DFT results

We ran DFT (r2SCAN) on a Ga atom (bonded to 5 O; 3.94 Å from the defect) at an O vacancy (charge 0; the missing O was bonded to 1 In, 1 Ga and 1 Zn; nearest metals In at 1.8 Å, Ga at 2.0 Å, Zn at 2.2 Å, In at 3.3 Å and In at 3.5 Å) in a-InGaZnO (In:Ga:Zn = 2:3:1) (remark: such values missed their lab check; a learned potential made the glass; includes a lasting rearrangement of the glass) and found that its ⁷¹Ga quadrupolar coupling constant C_Q is -22.1 MHz and its EFG asymmetry parameter η is 0.71.
When aqueous Si–N hydrolysis of the Si(NH2)2(OH)-NHSiH3 cluster model of SiN_x with water as the attacking species (no added explicit water, 1 mol L⁻¹ etchant, associative reaction path) is calculated with LC-ωPBE-D3(BJ)/SMD//B3LYP-D4 (remark: this method missed its lab check; probably overstates the barrier, as another protonated group would leave first; ωB97M-V's Si-N barriers are far below those from measured etch rates), the ΔG‡ at 25 °C (maximum rise in G from the reactants or any prior minimum) is 97.3 kJ/mol and the log10 of the pseudo-first-order Eyring rate constant per bond in s⁻¹ at 25 °C in pure water is -4.2.
We ran r²SCAN+rVV10 on the etch step (*NH)2(*O)Si(OH) + HCl(g) → (*NH)2SiCl(OH) + *OH (HCl breaking the Si-O back bond) on amorphous Si2N2O surface bearing 1.7 NH2 groups, 3.4 OH groups and 3.4 NH groups per square nanometer (reacting Si: initial d(Si-O) = 1.62, 1.66 Å, d(Si-N) = 1.70, 1.73 Å, 1.66 Å bond broken, 1.18 nm² supercell) (remark: not checked against measurements; its edge-sharing tetrahedra may be unusually reactive; one patch of a glass that a learned potential made; one site of one small amorphous model; the surface is metastable, as it has a lower form) and found that its product energy relative to the separated reactants is -0.02 eV.
When substitutional germanium next to substitutional selenium in Si-I (+1 charge state, S = 1/2, near-C3v symmetry) is calculated with PBEsol on HSE06 geometries (remark: probably depends on the cell's size), the summed spin population Σρ(Ge) is 0.11 electrons, the summed spin population Σρ(Se) is 0.04 electrons and the summed spin population Σρ(Si) is 0.85 electrons.
When the reaction Hf(C2H5)3* + F* → Hf vacancy + HfF(C2H5)3(g) at a top Hf atom (originally bonded to 6 F) on amorphous form of HfOF2 (1.39 nm² slab cell) is calculated with r²SCAN+rVV10 (remark: not checked against measurements; one site of one small amorphous model), the E_des(etch product) is 2.90 eV.
When the ligand transfer Cl* + Si(CH3)3(NMe2) → NMe2* + SiCl(CH3)3, which hands NMe2 to a top Hf atom (originally bonded to 4 O and 3 Cl) on Cl-terminated (-111) surface of monoclinic HfO2 with 9.2 Cl atoms per nm² (1.31 nm² slab cell) is calculated with RPBE//r²SCAN+rVV10 (remark: r2SCAN+rVV10 missed its lab check on barriers; a far lower form of the product probably exists; a higher saddle may lie on the way; includes the strain of a crowded layer), the energy barrier of the back reaction from the adsorbed products is 1.68 eV.
When an O vacancy near the a-Al2O3/SnO(001) interface (3-coordinated site (all Al) in amorphous Al2O3, 1.5 Å away from interface 2) is calculated with HISS (remark: one site in one model; a lower structure may be missing; the same calculation in HSE06 missed its lab check), the U_eff (q = +1) is -0.07 eV.
When the gas-phase protolysis HfI4 + CH3CH2OH → Hf(CH3CH2O)I3 + HI is calculated with PBE0-D3(BJ)//ωB97X-D3(BJ) (remark: the same calculation in ωB97M-V missed its lab check on activation energies), the singlet TS enthalpy relative to isolated reactants (T = 298 K) is -4.3 kJ/mol.
We ran r²SCAN+rVV10 on the reaction N(surface) + 3/2 Cl2(g) → 3 Cl(surface) + 1/2 N2(g) on formerly bare VN(100) after exchanging 1.5 N per nm² for Cl at 3 Cl per N (0.67 nm² slab cell) (remark: not checked against measurements; its electronic state is in doubt) and found that its average reaction energy from zero to this coverage is -4.83 eV.
When a chromium dopant on an aluminum site in 2H-AlN (charge 0, spin 3/2, about Cs symmetry, nucleus: N with 3 Al at 1.89 Å and 1 Cr at 1.97 Å, 1.97 Å from the atom with the most spin) is calculated with PBEsol on HSE06 geometries, the isotropic part of the nitrogen-14 hyperfine tensor is -2.80 MHz, the ¹⁴N dipolar HFCC A_dip (A∥ = A_iso + 2A_dip) is -0.81 MHz, the ¹⁴N NQCC is 0.81 MHz and the integrated spin magnetization in the atom's Voronoi volume is 0.028 electrons.
When a tin dopant on an arsenic site in zincblende GaAs (space group F-43m) (charge 0, spin 1/2, about C1 symmetry, nucleus: Sn with 4 Ga at 2.54 to 2.65 Å, part of the defect and with the most spin) is calculated with hybrid DFT (HSE06) (remark: probably depends on the cell's size; sensitive to the k-mesh), the integrated spin magnetization in the atom's Voronoi volume is 0.209 electrons, the p-orbital spin population in the atom's PAW sphere is 0.141 electrons and the d-orbital spin population in the atom's PAW sphere is 0.005 electrons.
We ran PBEsol + a Boltzmann size-effect model on orthorhombic Au3Hf (space group Pmmn) (orientation average, monocrystalline, completely diffuse surface scattering, lattice constant a < b) (remark: not checked against measurements; its bulk resistivity comes from a calculation that missed its lab check) and found that its resistivity of a 5 nm wide square wire at 295 K is 55.0 micro-ohm cm, its resistivity of a 10 nm wide square wire at 295 K is 38.1 micro-ohm cm, its resistivity of a 20 nm wide square wire at 295 K is 29.7 micro-ohm cm and its resistivity of a 50 nm wide square wire at 295 K is 24.9 micro-ohm cm.
We ran r²SCAN+rVV10 on the band of the bend of OH bonded to Si (mixed with the motion of the slab's own bonds; the lower in wavenumber of 2 such; one mode per cell) at the reacting site after the step Mo(CO)6 → Mo(CO)5* + CO on hydroxylated α-cristobalite SiO2(101) (single silanols, 4.9 OH/nm²) (1.6 nm² per periodic cell) (remark: not checked against measurements; the product may have lower forms; less sure, as it couples to atoms that were held) and found that its out-of-plane IR intensity per cell is 38 km/mol.
When an O atom (bonded to 1 In, 1 Ga and 1 Zn; 2.68 Å from the defect) at an O vacancy holding two H (charge +2; as one H on metal and a hydroxyl; the missing O was bonded to 1 In, 1 Ga and 1 Zn; nearest metals Ga at 1.7 Å, In at 2.3 Å, Zn at 2.4 Å, In at 3.3 Å and Zn at 3.4 Å) in a-InGaZnO (In:Ga:Zn = 2:1:2) is calculated with LAK on r²SCAN geometries (remark: such values missed their lab check; a learned potential made the glass), the ¹⁷O quadrupolar coupling constant C_Q is 5.32 MHz.
We ran B3LYP-D4/C-PCM on the second intermediate in Ta–O bond cleavage of TaO(OH)2-OTaO(OH)2 (Ta2O5 cluster model) by H3PO4 in water (no further explicit waters, etchant at 1 mol/L, a path on which the metal first binds the new group; at this point: with the bond whole and a new group other than water on the metal) and found that its Ta–O(leaving group) distance is 1.905 Å.
When an Mo atom inserted into amorphous MgAl2O4 (average of the lowest-energy sites of the cells) is calculated with PBEsol on r²SCAN geometries (remark: not checked against measurements; a learned potential made the glass; this method may prefer other sites), the (2+/+) level relative to the valence band maximum is 2.46 eV and the (+/0) level relative to the valence band maximum is 2.73 eV.